First-principles data

La3ScAl4O12 [Im-3m] | r2SCAN (remark: doubtful) | harmonic mean of the directional hole effective masses 0.846 m₀
ZrNiGe half-Heusler | r2SCAN-L | harmonic mean of the directional hole effective masses 0.568 m₀
ZrTiPt2Si2 [R3m] | PBEsol | harmonic mean of the directional hole effective masses 0.623 m₀ | shear modulus (VRH average) 69.62 GPa | isotropic Young's modulus in the Voigt–Reuss–Hill (VRH) scheme 184.1 GPa | elastic modulus C11 277.0 GPa | elastic modulus C12 124.0 GPa
ordered Hf₀.₄Zr₀.₂Ti₀.₄S₂ [C2/m] | SOGGA | harmonic mean of the directional hole effective masses 0.608 m₀
ordered Cd₀.₅Mg₀.₅S₀.₂₅Te₀.₇₅ [Cm] | r2SCAN | harmonic mean of the directional hole effective masses 0.362 m₀
Au₂ZnGeS₄ [Pmn2₁] | PBEsol (remark: doubtful) | harmonic mean of the directional hole effective masses 0.822 m₀
LaScVAsO₈ [I4̄m2] | r2SCAN (remark: doubtful) | harmonic mean of the directional hole effective masses 1.803 m₀
Cs₂KMoCl₆ (cesium potassium molybdenum chloride) [Fm3̄m] | r2SCAN | harmonic mean of the directional hole effective masses 3.424 m₀ | largest atomic spin magnetic moment 2.495 μ_B
ordered Sn₀.₅Ge₀.₅SSe [Cm], 2D sheet, 2L | rev-vdW-DF2 (remark: doubtful: the gap is so narrow that the bands may be inverted) | harmonic mean of the directional hole effective masses 0.525 m₀
ordered Sn₀.₂₅Ge₀.₂₅Si₀.₅O₂ [P1] | LAK (remark: doubtful) | harmonic mean of the directional hole effective masses 2.901 m₀
Cs₂HfBr₂Cl₃I [Fmm2] | r2SCAN | harmonic mean of the directional hole effective masses 0.873 m₀ | shear modulus (VRH average) 6.04 GPa | isotropic Young's modulus in the Voigt–Reuss–Hill (VRH) scheme 15.25 GPa | mixing energy relative to Cs₂HfBr₅I and Cs₂HfCl₅I in the I4mm structure 2.215 meV atom⁻¹ | polycrystalline Poisson's ratio ν (Hill average) 0.263 | longitudinal sound speed in the polycrystalline material 2.105 km/s
FrNa2AsS4 [I-42m] | r2SCAN | harmonic mean of the directional hole effective masses 1.427 m₀
K₃ZnH₅ (potassium zinc hydride) [I4/mcm] | WC | harmonic mean of the directional hole effective masses 1.637 m₀
MgTa₂Se₂S₂ [Pnnm] | SOGGA (remark: doubtful: the gap is so narrow that the bands may be inverted) | harmonic mean of the directional hole effective masses 0.626 m₀
calcite-type InBO3 [R-3c] | mBJ | harmonic mean of the directional hole effective masses 1.849 m₀
Tl2InN3O6 [C2] | vdW-DF (remark: doubtful) | harmonic mean of the directional hole effective masses 2.793 m₀
ordered Cu₂Mo₀.₅W₀.₅Se₄ [I4̄m2] | v2-sregTM (remark: doubtful) | harmonic mean of the directional hole effective masses 0.723 m₀
HfSn2S4Se2 [C2/m], sheet, 2 layers | r2SCAN+rVV10 | harmonic mean of the directional hole effective masses 0.254 m₀
KMg₃CdP₃ (potassium magnesium cadmium phosphide) [Pmm2] | LDA (remark: doubtful) | harmonic mean of the directional hole effective masses 0.534 m₀
K₃HSe₂O₈ [C2/m] | vdW-DF-cx | harmonic mean of the directional hole effective masses 2.717 m₀
MnPbTeO6 [P312] | r2SCAN+rVV10 (remark: not the ground state) | harmonic mean of the directional hole effective masses 0.576 m₀ | largest atomic spin magnetic moment 2.616 μ_B
BeCd₃SeTe₃ [Cm] | r2SCAN | harmonic mean of the directional hole effective masses 0.312 m₀ | shear modulus (VRH average) 16.93 GPa | isotropic Young's modulus in the Voigt–Reuss–Hill (VRH) scheme 45.13 GPa | polycrystalline Poisson's ratio ν (Hill average) 0.333 | longitudinal sound speed in the polycrystalline material 3.486 km/s | transverse elastic wave velocity in the polycrystal 1.745 km/s
SiBiTe₃ [R3̄], 2D sheet, 2L | rVV10 | harmonic mean of the directional hole effective masses 0.517 m₀
ZrSnS4 [C2/m], sheet, 1 layer | r2SCAN+rVV10 | harmonic mean of the directional hole effective masses 0.378 m₀